1. ZrPtSi in Pnma, no. 62, r2SCAN-optimized geometry with lattice parameters b < a < c: r²SCAN + Boltzmann transport with a constant relaxation time (remark: this method missed its lab check on Hall coefficients for a constant mean free path; the mean Hall coefficient's sign depends on the scattering that is assumed) weak-field ordinary Hall coefficient at 295 K with the magnetic field along the a axis -190 ×10⁻¹⁰ m³/C, ordinary low-field Hall coefficient R_H for B ∥ b at 295 K (negative for electrons) 39.1 ×10⁻¹⁰ m³/C, ordinary weak-field Hall coefficient at 295 K with the field along the c axis (negative for electron-like carriers) 38.1 ×10⁻¹⁰ m³/C, direction-averaged ordinary low-field Hall coefficient R_H at 295 K (negative for electrons) -37.7 ×10⁻¹⁰ m³/C
2. SrRh₂As₂ in I4/mmm, no. 139, r2SCAN-relaxed structure: LAK + Boltzmann transport with a constant mean free path (remark: the same calculation in r2SCAN missed its lab check; the mean Hall coefficient's sign depends on the scattering that is assumed) weak-field ordinary Hall coefficient at 295 K with the magnetic field along the a axis 0.156 ×10⁻¹⁰ m³/C, ordinary weak-field Hall coefficient at 295 K with the field along the c axis (negative for electron-like carriers) -1.65 ×10⁻¹⁰ m³/C, direction-averaged ordinary low-field Hall coefficient R_H at 295 K (negative for electrons) -0.445 ×10⁻¹⁰ m³/C
3. Heusler LuAu₂In, r2SCAN-relaxed structure: HSE06 + Boltzmann transport with a constant mean free path (remark: the same calculation in r2SCAN missed its lab check; the mean Hall coefficient's sign depends on the scattering that is assumed) initial slope dρ_H/dB of the ordinary Hall resistivity at 295 K (negative if electron-like) 0.713 ×10⁻¹⁰ m³/C
4. NaPb₃ in Pm3̄m, no. 221, r2SCAN-relaxed structure: LAK + Boltzmann transport with a constant mean free path (remark: the same calculation in r2SCAN missed its lab check) initial slope dρ_H/dB of the ordinary Hall resistivity at 295 K (negative if electron-like) -1.04 ×10⁻¹⁰ m³/C
5. NiAs-type PtSb, r2SCAN-relaxed structure: r²SCAN+SOC + Boltzmann transport with a constant relaxation time (remark: the same calculation in r2SCAN missed its lab check on Hall coefficients for a constant mean free path) weak-field ordinary Hall coefficient at 295 K with the magnetic field along the a axis 0.642 ×10⁻¹⁰ m³/C, ordinary weak-field Hall coefficient at 295 K with the field along the c axis (negative for electron-like carriers) -2.04 ×10⁻¹⁰ m³/C, direction-averaged ordinary low-field Hall coefficient R_H at 295 K (negative for electrons) -0.251 ×10⁻¹⁰ m³/C
6. HfAu₃ in Pmmn, no. 59, DFT-r2SCAN optimised structure, a_0 < c_0 < b_0: r²SCAN + Boltzmann transport with a constant mean free path (remark: this method missed its lab check; a component's sign depends on the scattering that is assumed; the bands' parts of the mean Hall coefficient nearly cancel, so unequal scattering could change even its sign; so anisotropic that a polycrystal's value can lie far from the mean) weak-field ordinary Hall coefficient at 295 K with the magnetic field along the a axis -0.947 ×10⁻¹⁰ m³/C, ordinary low-field Hall coefficient R_H for B ∥ b at 295 K (negative for electrons) 0.015 ×10⁻¹⁰ m³/C, ordinary weak-field Hall coefficient at 295 K with the field along the c axis (negative for electron-like carriers) 0.511 ×10⁻¹⁰ m³/C, direction-averaged ordinary low-field Hall coefficient R_H at 295 K (negative for electrons) -0.140 ×10⁻¹⁰ m³/C
7. Ir₅Sn₇ in I4mm, no. 107, r2SCAN-relaxed structure: LAK + Boltzmann transport with a constant relaxation time (remark: the same calculation in r2SCAN missed its lab check on Hall coefficients for a constant mean free path) weak-field ordinary Hall coefficient at 295 K with the magnetic field along the a axis 14.3 ×10⁻¹⁰ m³/C, ordinary weak-field Hall coefficient at 295 K with the field along the c axis (negative for electron-like carriers) 12.6 ×10⁻¹⁰ m³/C, direction-averaged ordinary low-field Hall coefficient R_H at 295 K (negative for electrons) 13.8 ×10⁻¹⁰ m³/C
8. CrB-type SrGe, geometry optimized at the r²SCAN level, axis convention c < a < b: LAK + Boltzmann transport with a constant mean free path (remark: the same calculation in r2SCAN missed its lab check; so anisotropic that a polycrystal's value can lie far from the mean) weak-field ordinary Hall coefficient at 295 K with the magnetic field along the a axis -23.7 ×10⁻¹⁰ m³/C, ordinary low-field Hall coefficient R_H for B ∥ b at 295 K (negative for electrons) 12.6 ×10⁻¹⁰ m³/C, ordinary weak-field Hall coefficient at 295 K with the field along the c axis (negative for electron-like carriers) -21.9 ×10⁻¹⁰ m³/C, direction-averaged ordinary low-field Hall coefficient R_H at 295 K (negative for electrons) -11.0 ×10⁻¹⁰ m³/C
9. Nb4CoP in P4/mcc, r2SCAN structure: r²SCAN+SOC + Boltzmann transport with a constant relaxation time (remark: the same calculation in r2SCAN missed its lab check on Hall coefficients for a constant mean free path; the mean Hall coefficient's sign depends on the scattering that is assumed) weak-field ordinary Hall coefficient at 295 K with the magnetic field along the a axis -8.19 ×10⁻¹⁰ m³/C, ordinary weak-field Hall coefficient at 295 K with the field along the c axis (negative for electron-like carriers) -1.29 ×10⁻¹⁰ m³/C, direction-averaged ordinary low-field Hall coefficient R_H at 295 K (negative for electrons) -5.89 ×10⁻¹⁰ m³/C
10. Sc₄NCl₆ in Pbam, no. 55, geometry optimized at the r²SCAN level, axis convention c < a < b: HSE06 + Boltzmann transport with a constant mean free path (remark: the same calculation in r2SCAN missed its lab check; so anisotropic that a polycrystal's value can lie far from the mean; numerically unsure, as it hardly conducts in one direction) weak-field ordinary Hall coefficient at 295 K with the magnetic field along the a axis -29.5 ×10⁻¹⁰ m³/C, ordinary low-field Hall coefficient R_H for B ∥ b at 295 K (negative for electrons) -30.0 ×10⁻¹⁰ m³/C, ordinary weak-field Hall coefficient at 295 K with the field along the c axis (negative for electron-like carriers) 108 ×10⁻¹⁰ m³/C, direction-averaged ordinary low-field Hall coefficient R_H at 295 K (negative for electrons) 16.3 ×10⁻¹⁰ m³/C
11. YRhGe in Pnma, no. 62, r2SCAN-optimized geometry with lattice parameters b < a < c: LAK + Boltzmann transport with a constant relaxation time (remark: the same calculation in r2SCAN missed its lab check on Hall coefficients for a constant mean free path) weak-field ordinary Hall coefficient at 295 K with the magnetic field along the a axis 2.82 ×10⁻¹⁰ m³/C, ordinary low-field Hall coefficient R_H for B ∥ b at 295 K (negative for electrons) 2.51 ×10⁻¹⁰ m³/C, ordinary weak-field Hall coefficient at 295 K with the field along the c axis (negative for electron-like carriers) -3.00 ×10⁻¹⁰ m³/C, direction-averaged ordinary low-field Hall coefficient R_H at 295 K (negative for electrons) 0.775 ×10⁻¹⁰ m³/C
12. Nb₃S₄ in P6₃/m, no. 176, r2SCAN-relaxed structure: LAK + Boltzmann transport with a constant mean free path (remark: the same calculation in r2SCAN missed its lab check; the mean Hall coefficient's sign depends on the scattering that is assumed; so anisotropic that a polycrystal's value can lie far from the mean) weak-field ordinary Hall coefficient at 295 K with the magnetic field along the a axis 1.74 ×10⁻¹⁰ m³/C, ordinary weak-field Hall coefficient at 295 K with the field along the c axis (negative for electron-like carriers) 28.5 ×10⁻¹⁰ m³/C, direction-averaged ordinary low-field Hall coefficient R_H at 295 K (negative for electrons) 10.7 ×10⁻¹⁰ m³/C